First-principles data

formula  space group  system  functional  result  expt.
TaNb3As2P2  Cm  -1.2% biaxial strain in the (001) plane  r2SCAN  unit cell dimension a 11.94 Å; unit cell dimension b 3.347 Å; unit cell dimension c 6.868 Å; D_calc 8.455 g/cc; mean NN distance 2.543 Å; minimum first-shell coordination distance d_min of Nb 2.515 Å  -
hexagonal YNbN2  P63/mmc  +3% equibiaxial strain in (0001)  r2SCAN  unit cell dimension a 3.284 Å; unit cell dimension c 10.91 Å; D_calc 6.838 g/cc; mean NN distance 2.317 Å; minimum first-shell coordination distance d_min of Nb 2.298 Å; longest Nb–X distance (X = first-shell neighbor) 2.298 Å  -
PbS  P21/m  at 1.5 GPa  r2SCAN  unit cell dimension a 5.831 Å; unit cell dimension b 3.966 Å; unit cell dimension c 9.881 Å; D_calc 6.957 g/cc; mean NN distance 2.719 Å; minimum first-shell coordination distance d_min of S 2.690 Å  PbS (galena, Fm-3m) at ambient pressure: density = 7.596 g/cm³ (calculated from lattice constants, X-ray cell)
MgHg2Zn2Se5  I-4m2  -  r2SCAN  unit cell dimension a 4.178 Å; unit cell dimension c 29.79 Å; D_calc 6.074 g/cc; mean NN distance 2.538 Å  -